First-principles data

DFT (PBEsol) gives a neutral missing oxygen atom (next to 2 W) in WO$_{3}$ in P4/nmm (32-atom supercell, O-rich conditions) a defect formation enthalpy ΔH$_{f}$ of 3.66 eV.

DFT (PBE) gives a neutral missing oxygen atom (site 2 of 4) in WGe$_{2}$SiO$_{8}$ in Cmm2 (vs. pure elements, 24 atoms/cell) (remark: doubtful: it includes the strain energy of another functional's geometry) a defect formation enthalpy ΔH$_{f}$ of 3.88 eV.

rVV10 predicts that a neutral missing sulfur atom in GeS$_{2}$ in Ibam (biaxially strained by -2.4% in the (001) plane, supercell of 36 atoms, germanium-rich) has a defect formation enthalpy ΔH$_{f}$ of 1.25 eV.

SevenNet-0+D3(BJ) (machine-learned potential) predicts that a neutral missing oxygen atom in spinel CdIn$_{2}$O$_{4}$ (vs. pure elements, 28 atoms/cell) has a defect formation enthalpy ΔH$_{f}$ of 3.97 eV.